Calculated properties

Task: estimate the ωB97M-V//ωB97X-D3(BJ) result for the gas-phase reaction of PtCl2(CO) with HI giving the oxidative-addition product PtHCl2I(CO).
Answer: Eckart tunneling correction factor for the highest transition state at 100 °C 1, Eckart tunneling correction factor for the highest transition state at 200 °C 1, Eckart tunneling correction factor for the highest transition state at 300 °C 1 and Eckart tunneling correction factor for the highest transition state at 400 °C 1

Q: What does ωB97M-V//ωB97X-D3(BJ) give for gas-phase ligand exchange between SiCl(CH3)3 and AlCl3 to form SiCl2(CH3)2 and Al(CH3)Cl2?
A: The Eckart tunneling correction factor for the highest transition state at 100 °C is 1, the Eckart tunneling correction factor for the highest transition state at 200 °C is 1, the Eckart tunneling correction factor for the highest transition state at 300 °C is 1 and the Eckart tunneling correction factor for the highest transition state at 400 °C is 1.